DFT results

Q: What does GGA-PBEsol give for HfZr₂MoSi₄ [Pmmm] (under an applied pressure of 10 GPa)?
A: The a-axis length is 3.689 Å, the unit cell dimension b is 4.463 Å, the cell parameter along the c axis is 7.514 Å, the density is 7.640 g cm⁻³, the average distance from each atom to its closest neighbor is 2.618 Å and the average distance from the Zr site to its 12 nearest neighbors is 2.815 Å.